Calculations on a C atom (in C4H9AlO; bonded to O and 2 C) of the adsorbed product of the step O-AlMe(OiPr)* + H → O-AlMe(OCMe2)* + H2 (earlier: AlMe2(OiPr) monomer binds at O-H and loses Me as CH4) on α-cristobalite SiO₂(101) with 4.9 Q³ silanols/nm² (coverage 0.61 per nm²) with HSE06 ΔSCF on r2SCAN+rVV10 geometries (remark: not checked against measurements; the product may have lower forms; about the mean of a spin-split line) yield a core-level C 1s binding-energy shift (relative to C bonded to H, O and 2 C in gaseous AlMe2(OiPr)) of -0.50 eV.
Calculations on a C atom (in C5H9O2; bonded to 3 H and C; one of 2 alike) of reacted acetylacetone (enol) (turned into C5H9O2 (with H from the slab, on Si)) on Si(110) with a full monolayer of H, one bound to each top Si atom (coverage 0.80 per nm²) with HSE06 ΔSCF on r2SCAN+rVV10 geometries (remark: not checked against measurements; other products may be lower) yield a core-level C 1s binding-energy shift (relative to C bonded to 3 H and C in gaseous Hacac, 1.50 Å from its heavy neighbour) of -1.44 eV.
With r2SCAN ΔSCF on r2SCAN+rVV10 geometries, we obtain for a C atom (bonded to 3 F and C) of intact adsorbed CF3COOH on Mo(110), with half a layer of O in threefold hollows (2×1) (coverage 0.89 per nm²) (remark: not checked against measurements; at best metastable, as a reacted form is lower) a core-level C 1s binding-energy shift (relative to C bonded to 3 F and C in gaseous CF3COOH, after adding the adsorbate-free surface's work function) of -1.67 eV, an initial-state part of the C 1s shift (relative to C bonded to 3 F and C in gaseous CF3COOH, after adding the adsorbate-free surface's work function) of 0.74 eV and a final-state (screening) part of the C 1s shift (relative to C bonded to 3 F and C in gaseous CF3COOH, after adding the adsorbate-free surface's work function) of -2.41 eV.
With r2SCAN ΔSCF on r2SCAN+rVV10 geometries, we obtain for a C atom (bonded to 3 H and Al) of intact adsorbed AlMe on (0001)-oriented α-Al₂O₃ with its surface hydroxylated to 15.3 bridging OH per nm² (coverage 0.73 per nm²) (remark: not checked against measurements; at best metastable, as a reacted form is lower; a bond of the surface opens) a core-level C 1s binding-energy shift (relative to C bonded to 3 H and Al in gaseous AlMe) of -2.68 eV, an initial-state part of the C 1s shift (relative to C bonded to 3 H and Al in gaseous AlMe) of -1.54 eV and a final-state (screening) part of the C 1s shift (relative to C bonded to 3 H and Al in gaseous AlMe) of -1.14 eV.
With RPBE ΔSCF on r2SCAN+rVV10 geometries, we obtain for a C atom (bonded to 3 H and N; 1.9 Å above the adsorbate-free surface's top heavy atom; one of 7 alike) of intact adsorbed Sn(NMe2)4 on (2×2)-O/Ru(0001) (0.25 ML, hcp hollow) (coverage 0.99 per nm²) (remark: not checked against measurements; at best metastable, as a reacted form is lower; a bond of the surface opens) a core-level C 1s binding-energy shift (relative to C bonded to 3 H and N in gaseous Sn(NMe2)4, after adding the adsorbate-free surface's work function) of -1.43 eV.
With RPBE ΔSCF on r2SCAN+rVV10 geometries, we obtain for a C atom (bonded to 3 H and O) of intact adsorbed MeOH on clean Rh(111) surface (coverage 1.01 per nm²) (remark: not checked against measurements) a core-level C 1s binding-energy shift (relative to C bonded to 3 H and O in gaseous MeOH, after adding the adsorbate-free surface's work function) of -1.37 eV.
Calculations on a C atom (in a molecule with no bond to the surface; bonded to 3 H and C) of intact adsorbed acetic acid on β-Si3N4(0001) with 6.0 NH2 and 6.0 NH per nm² (coverage 0.67 per nm²) with r2SCAN ΔSCF on r2SCAN+rVV10 geometries (remark: not checked against measurements) yield a core-level C 1s binding-energy shift (relative to C bonded to 3 H and C in gaseous AcOH) of -1.90 eV, an initial-state part of the C 1s shift (relative to C bonded to 3 H and C in gaseous AcOH) of -0.95 eV and a final-state (screening) part of the C 1s shift (relative to C bonded to 3 H and C in gaseous AcOH) of -0.95 eV.
Calculations on a C atom (bonded to 3 H and N; one of 6 alike) of intact adsorbed HfCp(NMe2)3 on hydroxylated (1̄11) surface of monoclinic HfO₂ with 2.3 terminal and 2.3 bridging OH groups per nm² (coverage 0.76 per nm²) with r2SCAN ΔSCF on r2SCAN+rVV10 geometries (remark: not checked against measurements) yield a core-level C 1s binding-energy shift (relative to C bonded to 3 H and N in gaseous HfCp(NMe2)3) of -0.09 eV, an initial-state part of the C 1s shift (relative to C bonded to 3 H and N in gaseous HfCp(NMe2)3) of 1.24 eV and a final-state (screening) part of the C 1s shift (relative to C bonded to 3 H and N in gaseous HfCp(NMe2)3) of -1.33 eV.
Calculations on a C atom (bonded to 2 H, C and In; one of 2 alike) of intact adsorbed InEt3 on bare amorphous InGaZnO4 (coverage 0.86 per nm²) with PBEsol ΔSCF on r2SCAN+rVV10 geometries (remark: not checked against measurements; one small patch, and a learned potential made the glass; at best metastable, as a reacted form is lower) yield a core-level C 1s binding-energy shift (relative to C bonded to 2 H, C and In in gaseous InEt3) of -0.15 eV.
Calculations on a C atom (in C2H6Al; bonded to 3 H and Al) of reacted AlMe2Cl (split into C2H6Al (on W) and Cl (on W)) on clean W(110) surface (coverage 0.88 per nm²) with PBEsol ΔSCF on r2SCAN+rVV10 geometries (remark: not checked against measurements; other products may be lower) yield a core-level C 1s binding-energy shift (relative to C bonded to 3 H and Al in gaseous AlMe2Cl, after adding the adsorbate-free surface's work function) of -1.75 eV.
Calculations on a C atom (in C8H13Pt; bonded to 3 C) of the adsorbed product of the step Pt(MeCp)Me3 → Pt(MeCp)Me2* + Me* on clean Ir(111) surface (coverage 0.98 per nm²) with r2SCAN ΔSCF on r2SCAN+rVV10 geometries (remark: not checked against measurements; the product may have lower forms) yield a core-level C 1s binding-energy shift (relative to C bonded to 3 C and Pt in gaseous Pt(MeCp)Me3, after adding the adsorbate-free surface's work function) of -1.49 eV, an initial-state part of the C 1s shift (relative to C bonded to 3 C and Pt in gaseous Pt(MeCp)Me3, after adding the adsorbate-free surface's work function) of 1.68 eV and a final-state (screening) part of the C 1s shift (relative to C bonded to 3 C and Pt in gaseous Pt(MeCp)Me3, after adding the adsorbate-free surface's work function) of -3.17 eV.